Q: What does HSE06 hybrid DFT give for the Ca2BN2F (001) surface (Pnma) (14.9 Å film)?
A: The surface energy σ is 0.82 J/m2.

Task: estimate the SCAN+rVV10 result for the CsLiCdO2 (010) surface (P-1) (22.5 Å film) (remark: doubtful: it includes the strain energy of another functional's geometry).
Answer: surface energy σ 0.69 J/m2

Q: What does BEEF-vdW give for the MgY3N (10-10) surface (R-3c) (5.9 Å film) (remark: doubtful: it includes the strain energy of another functional's geometry)?
A: The surface energy σ is 1.17 J/m2.

Q: What does HSE06 hybrid DFT give for the Nb2VMo (110) surface (F-43m) (6.7 Å film) (remark: doubtful: it includes the strain energy of another functional's geometry)?
A: The surface energy σ is 2.61 J/m2.

Task: estimate the r²SCAN+SOC result for the Ti2RuAu (110) surface (P4/mmm) (6.4 Å film).
Answer: surface energy σ 1.80 J/m2

Q: What does r2SCAN meta-GGA give for the V2Ni3 (100) surface (Cmcm) (12.6 Å film)?
A: The surface energy σ is 2.75 J/m2.

Task: estimate the vdW-DF result for the (010) surface of Y3Ru2Ge4 (C2/m) (8.6 Å film) (remark: doubtful: it includes the strain energy of another functional's geometry).
Answer: surface energy σ 1.36 J/m2

Task: estimate the AM05 result for the gamma-MoNi3 (001) surface (4.4 Å film) (remark: doubtful: it includes the strain energy of another functional's geometry).
Answer: surface energy σ 2.67 J/m2

Q: What does r2SCAN meta-GGA give for the ordered Mg0.5Zn0.5Hf2 (110) surface (P4/mmm) (8.9 Å film)?
A: The surface energy σ is 1.87 J/m2.

Task: estimate the DFT-LDA result for the Hf2PdSi2 (100) surface (Immm) (3.8 Å film) (remark: doubtful: it includes the strain energy of another functional's geometry).
Answer: surface energy σ 2.50 J/m2

Q: What does DFT (PBEsol) give for the (100) surface of CdHg2Se2Te (Cmc21) (19.8 Å film)?
A: The surface energy σ is 0.16 J/m2.

Q: What does r2SCAN meta-GGA give for the La2AgSi2 (010) surface (C2/m) (8.9 Å film) (remark: doubtful: it includes the strain energy of another functional's geometry)?
A: The surface energy σ is 1.27 J/m2.

Task: estimate the HISS result for the AgCu2AuSn2 (010) surface (Cmcm) (6.3 Å film) (remark: doubtful: it includes the strain energy of another functional's geometry).
Answer: surface energy σ 0.54 J/m2

Q: What does DFT-LDA give for the TlFeBr3 (001) surface (Pnma) (7.5 Å film) (remark: doubtful: it includes the strain energy of another functional's geometry)?
A: The surface energy σ is 0.24 J/m2.

Task: estimate the r²SCAN+SOC result for the CaZnGe (10-10) surface (P-62m) (17.9 Å film).
Answer: surface energy σ 1.10 J/m2

Task: estimate the DFT (PBEsol) result for the hexagonal Na3P (10-10) surface (4.3 Å film).
Answer: surface energy σ 0.48 J/m2

Task: estimate the DFT (PBEsol) result for the Mg6InBi5 (010) surface (P-1) (13.1 Å film).
Answer: surface energy σ 0.45 J/m2

Task: estimate the HSE03 result for the InSn3Se4 (110) surface (P4/mmm) (14.8 Å film) (remark: doubtful: it includes the strain energy of another functional's geometry).
Answer: surface energy σ 0.18 J/m2

Task: estimate the r2SCAN meta-GGA result for the (010) surface of Ca3Zn (Pnma) (9.9 Å film).
Answer: surface energy σ 0.56 J/m2

Q: What does PBEsol+U give for the double perovskite Sc2MnNiO6 (010) surface (8.0 Å film) (remark: not the ground state; doubtful: it includes the strain energy of another functional's geometry)?
A: The surface energy σ is 1.80 J/m2.

Q: What does DFT (PBEsol) give for the EuGa (001) surface (C2/m) (10.5 Å film)?
A: The surface energy σ is 0.77 J/m2.

Task: estimate the DFT (PBEsol) result for the (010) surface of Y2Fe2CSn2 (C2/m) (4.1 Å film).
Answer: surface energy σ 1.60 J/m2

Task: estimate the r²SCAN+rVV10 result for the Fe3Si4 (010) surface (C2/m) (3.6 Å film).
Answer: surface energy σ 1.92 J/m2

Q: What does r²SCAN+SOC give for the RbUAuSe3 (110) surface (Cmcm) (7.9 Å film) (remark: doubtful: it includes the strain energy of another functional's geometry)?
A: The surface energy σ is 0.45 J/m2.

Q: What does HSE06 hybrid DFT give for the TiTaMo2 (110) surface (P4mm) (8.9 Å film) (remark: doubtful: it includes the strain energy of another functional's geometry)?
A: The surface energy σ is 2.60 J/m2.

Task: estimate the PET-OMat-S (machine-learned potential) result for the Mg4RhNi (110) surface (P4/mmm) (4.4 Å film).
Answer: surface energy σ 1.08 J/m2

Q: What does MACE-MPA-0 (machine-learned potential) give for the (100) surface of WRu3 (I4/mmm) (7.6 Å film)?
A: The surface energy σ is 2.89 J/m2.

Q: What does HSE06 hybrid DFT give for the Au4Al (010) surface (Cmmm) (9.7 Å film) (remark: doubtful: it includes the strain energy of another functional's geometry)?
A: The surface energy σ is 0.95 J/m2.

Task: estimate the DFT-LDA result for the RbLi2BiCl6 (11-20) surface (R-3) (9.9 Å film) (remark: doubtful: it includes the strain energy of another functional's geometry).
Answer: surface energy σ 0.24 J/m2

Q: What does HSE06 hybrid DFT give for the TaPd5Al4 (110) surface (P4/mmm) (6.3 Å film) (remark: doubtful: it includes the strain energy of another functional's geometry)?
A: The surface energy σ is 1.50 J/m2.

Task: estimate the HSEsol result for the LaAu4AgGa2 (11-20) surface (R-3m) (11.1 Å film) (remark: doubtful: it includes the strain energy of another functional's geometry).
Answer: surface energy σ 1.00 J/m2

Q: What does HSE06 hybrid DFT give for the CdGeN2 (010) surface (Pna21) (10.3 Å film)?
A: The surface energy σ is 1.56 J/m2.